DFT (PBEsol) gives CaLa2FeO6 in R-3 (on the lattice of SrLa2FeO6) a mean nearest-neighbour distance of 2.068 Å and a mean Ca-site bond distance (CN = 6) of 2.325 Å. DFT (PBEsol) gives AlVC2 in P3m1 (+2% uniaxial strain along [0001], other dimensions held) a mean nearest-neighbour distance of 1.966 Å, a smallest first-neighbour distance of carbon of 1.906 Å and a maximum first-shell bond length around carbon of 2.199 Å. PBE+D3(BJ) predicts that Mo3VS7Se in Cm (+1.12% shear strain between [001] and [010]) has a mean nearest-neighbour distance of 2.380 Å, a smallest first-neighbour distance of molybdenum of 2.385 Å and a maximum first-shell bond length around molybdenum of 2.515 Å. DFT (PBEsol) gives tantalum pentoxide (Ta2O5) in Pmmn (+2% biaxial strain in the (100) plane, other dimensions held) a mean nearest-neighbour distance of 1.913 Å, a smallest first-neighbour distance of tantalum of 1.864 Å and a maximum first-shell bond length around tantalum of 2.241 Å. DFT (PBE) predicts that NaP2BiSe6 in P2_1 (+1% biaxial strain in the (001) plane, other dimensions held) has a mean nearest-neighbour distance of 2.361 Å, a smallest first-neighbour distance of bismuth of 2.867 Å and a maximum first-shell bond length around bismuth of 3.221 Å. DFT (PBEsol) predicts that CuMnSb in I-4m2 (+3% uniaxial strain along [110], other dimensions held) has a mean nearest-neighbour distance of 2.616 Å, a smallest first-neighbour distance of copper of 2.616 Å and a maximum first-shell bond length around copper of 2.616 Å. DFT (PBE) gives TiVWGe6 in P2 (+2.4% uniaxial strain along [010], other dimensions held) a mean nearest-neighbour distance of 2.675 Å, a smallest first-neighbour distance of titanium of 2.702 Å and a maximum first-shell bond length around titanium of 2.858 Å. DFT (PBEsol) predicts that FePtNi6 in P4/mmm (-4.5% biaxial strain in the (001) plane, other dimensions held) has a mean nearest-neighbour distance of 2.393 Å, a smallest first-neighbour distance of nickel of 2.391 Å and a maximum first-shell bond length around nickel of 2.506 Å. PBE+D3(BJ) gives SnGeS2Se2 in Pm (+2.4% uniaxial strain along [001], other dimensions held) a mean nearest-neighbour distance of 2.544 Å, a smallest first-neighbour distance of selenium of 2.570 Å and a maximum first-shell bond length around selenium of 2.707 Å. DFT (PBE) predicts that a sheet of TiTe2 has a mean nearest-neighbour distance of 2.778 Å, a vertical height h between the lowest and highest atoms of 3.494 Å, an a of 3.741 Å and a mean Ti-site bond distance (CN = 6) of 2.778 Å. DFT (PBE) predicts that PbZrNSb in P3m1 (on the lattice of PbZrNAs) has a mean nearest-neighbour distance of 2.424 Å and a Sb-site bond distance averaged over the first neighbor shell of 2.899 Å. rev-vdW-DF2 gives iron(III) bromide (FeBr3) in P6_3/mcm (on the lattice of FeCl3) a mean nearest-neighbour distance of 2.376 Å and a mean Br-site bond distance (CN = 2) of 2.376 Å. DFT (PBEsol) predicts that hexagonal molybdenum phosphide (+2.4% biaxial strain in the (0001) plane, other dimensions held) has a mean nearest-neighbour distance of 2.473 Å, a smallest first-neighbour distance of phosphorus of 2.473 Å and a maximum first-shell bond length around phosphorus of 2.473 Å. DFT (PBEsol) predicts that Zr2CoAuSn2 in R3m (on the lattice of Zr2IrAuSn2) has a mean nearest-neighbour distance of 2.656 Å and a mean Co-site bond distance (CN = 8) of 2.686 Å. DFT (PBEsol) predicts that Sr2CeWS6 in P4/mmm (on the lattice of Ba2CeWS6) has a mean nearest-neighbour distance of 2.647 Å and a mean Sr-site bond distance (CN = 12) of 3.530 Å. r2SCAN meta-GGA predicts that Ca2LaRuO6 in R-3 (on the lattice of Sr2LaRuO6) has a mean nearest-neighbour distance of 2.118 Å and a mean Ca-site bond distance (CN = 6) of 2.451 Å.